Computed values

* amorphous Ta2O5 with 4.7 OH per nm², carrying the product of O-H* + Ru(cymene)(chd) → O-Ru(cymene)(chd·H)*, reaction Ru(cymene)(chd·H)* + H2 → Ru(chd·H)(H2)* + cymene (with the co-reactant's H-H bond parted), 1.27 nm² cell, gas at 10 Pa: transition-state theory on HSE06-D3(BJ)//r²SCAN+rVV10 (remark: not checked against measurements; a lower path may exist; an approximate top, which may be no true saddle; an unconfirmed saddle; one patch of a glass that a learned potential made; the slab has a lower form; with estimated vibrations) log10[k(250 °C)/s⁻¹] for the adsorbed precursor state reacting 0.3
* bare Ru(0001), bis(acetylacetonato)dicarbonylruthenium adsorbed on a full inhibitor layer of bis(dimethylamino)dimethylsilane (bound by SiMe2(NMe2)2 → SiC6H17N2* + ½ H2; 1.9 per nm²), less one molecule per cell,, 1.57 nm² cell, gas at 10 Pa: transition-state theory on rev-vdW-DF2//r²SCAN+rVV10 (remark: not checked against measurements; with estimated vibrations) log10 θ_mol,eq (fractional, non-reactive) at 250 °C 0.0
* W (110), bare, reaction [C4H7O]* + Mo(cht)(CO)3 → [C4H7O]Mo(cht)(CO)2* + CO (Mo(cht)(CO)3 = tricarbonyl(cycloheptatriene)molybdenum) at a full inhibitor layer of butanal (bound by butanal → C4H7O* + ½ H2; 4.0 per nm²), less one molecule per cell,, surface cell area 1.48 nm²: optB88-vdW//r²SCAN+rVV10 (remark: not checked against measurements; a spectator ligand has slipped on or left its metal) reaction energy from the separated reactants to the adsorbed products -1.12 eV
* bare Ir(111), reaction MoF6 → MoF5* + F*, 1.02 nm² cell: optB88-vdW//r²SCAN+rVV10 (remark: not checked against measurements; the product is barely a minimum) reaction energy from the separated reactants to the adsorbed products -0.27 eV